Task: estimate the PBEsol result for MgCd3SeTe3 (Cm).
Answer: theoretical band gap 0.7 eV